CeIrGe3 (space group I4mm), (100) surface, 4.4 Å film; DFT (PBEsol); E_vac − EF 4.47 eV
WCoPt (space group Imm2), (110) surface, 10.9 Å film; mBEEF; E_vac − EF 5.28 eV
tetragonal Rh3CoGa4(110) slab (space group P4/mmm), 4.2 Å film; hybrid DFT (HSE06) (remark: doubtful: the k-mesh, or the interpolation on it, may be too coarse); E_vac − EF 4.74 eV
monoclinic Pt2AgB(100) slab (space group P21/m), 11.2 Å film; hybrid DFT (HSE06); E_vac − EF 4.98 eV
trigonal HfNbWC3(11-20) slab (space group P3m1), 4.7 Å film; DFT (PBEsol); E_vac − EF 4.07 eV
CoNiCu3, slab model of the (11-20) surface, about 7 Å thick, with Ir for the outermost Co; BLYP; E_vac − EF 3.95 eV
trigonal Y3PSe2(11-20) slab (space group P-3m1), 8.0 Å film; DFT (PBEsol); E_vac − EF 3.16 eV
Cr2Mn, (0001) film, about 12 Å thick ({111} on the underlying cubic axes), with W for the outermost Cr; DFT (LDA) (remark: doubtful); E_vac − EF 4.09 eV
BaPdZn2 (space group R3m), (11-20) surface, 6.6 Å film; DFT (r2SCAN); E_vac − EF 2.86 eV
hexagonal Ti4InGeN2(11-20) slab (space group P-6m2), 6.0 Å film; hybrid DFT (HSE06); E_vac − EF 3.53 eV
monoclinic Sc5ZrP6(010) slab (space group C2/m), 11.1 Å film; BEEF-vdW; E_vac − EF 4.18 eV
trigonal Zr10Ga6N(10-11) slab (space group P-31m), 8.7 Å film; hybrid DFT (HSE06); E_vac − EF 3.44 eV